Q: What does PET-OMAD-S (machine-learned potential) give for the (001) surface of Au5Zn2 (C2/c) (11.0 Å film)?
A: The surface energy per unit area is 1.05 J/m^2.

Task: estimate the r2SCAN+SOC result for CuAg8 (R-3).
Answer: D(E) averaged from about 0.2 eV below to about 0.2 eV above EF 0.271 states/eV per atom

Q: What does B3LYP give for Bi2Sb2SeTe5 (P2/m)?
A: The lowest photon energy hν with α ≥ 10 μm⁻¹ is 1.563 eV, the reflectance (589 nm) is 59.65 %, the n at 589 nm is 6.587, the n at 193 nm is 0.776 and the extinction coefficient κ (λ = 193 nm) is 1.495.

Q: What does DFT-HSE06 give for a neutral Zn-on-Ag antisite defect in AlZn2AgAu4 (R-3m) (32-atom supercell, elemental reference states) (remark: doubtful: it includes the strain energy of another functional's geometry)?
A: The formation enthalpy is -0.34 eV.

Task: estimate the DFT-r2SCAN result for Pb substituting for Ag (10-fold site) in CaAg6Ga4 (P-6m2) (1 in 18).
Answer: length of lattice vector a 7.458 Å, c-axis lattice parameter 4.329 Å, average nearest-neighbor distance at the 10-coordinate dopant site 3.082 Å and ΔV/V (per-atom volumes) 2.344 %

Task: estimate the MACE-MPA-0 (machine-learned potential) result for Ag6Co2Ti3Zr5 (I4mm).
Answer: volume per atom 18.1 Å³/atom

Q: What does rev-vdW-DF2 give for W3Cr3B8 (P-1) (remark: doubtful: it includes the strain energy of another functional's geometry)?
A: The formation energy from the elements is -0.34 eV per atom.

Q: What does HISS give for La substituting for W in δ-WN (P-6m2) (1 in 18) (remark: doubtful: the cell isn't fully relaxed)?
A: The D(E) averaged from about 0.4 eV below to about 0.4 eV above EF is 0.121 states/eV per atom.

Task: estimate the DFT-PBEsol result for Zn2Au4YMg(11-20) (R-3m) (4.5 Å thick film).
Answer: surface energy per unit area 1.06 J/m^2

Q: What does DFT-r2SCAN give for a neutral missing Ir atom in PtIr (P4/nmm) (Pt-rich environment, 32 atoms per supercell)?
A: The formation enthalpy is 0.99 eV.

Task: estimate the DFT-r2SCAN result for the (100) surface of NbVO5 (P4/nmm) (10.2 Å film).
Answer: electron affinity (EA) 5.61 eV

Task: estimate the PBEsol+D3 result for Sr-site Ba in α-strontium carbodiimide (Pnma) (1 of 8 replaced) (remark: doubtful: it includes the strain energy of another functional's geometry).
Answer: substitution energy E_sub 0.25 eV

Q: What does DFT-PBEsol give for Zn2Hf3(101) (P4/mmm) (9.5 Å thick film)?
A: The surface energy per unit area is 2.06 J/m^2.

Q: What does DFT-PBEsol give for In-site Tl in In2Zn (Fm-3m) (1 of 16 replaced) (remark: doubtful)?
A: The D(E) averaged from about 0.4 eV below to about 0.4 eV above EF is 0.320 states/eV per atom.

Q: What does r2SCAN+D3(BJ) give for CdI2-type vanadium(IV) telluride?
A: The D(E) averaged from about 0.4 eV below to about 0.4 eV above EF is 0.711 states/eV per atom, the spin polarization ratio near the Fermi energy is 71.53 % and the largest local magnetic moment (spin contribution) is 1.649 Bohr magnetons.

Q: What does r2SCAN+D3(BJ)-ATM give for a neutral missing Zn atom (6-fold site) in Zn6Ag5La3 (C2/m) (28-atom supercell, elemental reference states) (remark: doubtful: it includes the strain energy of another functional's geometry)?
A: The formation enthalpy is 0.88 eV.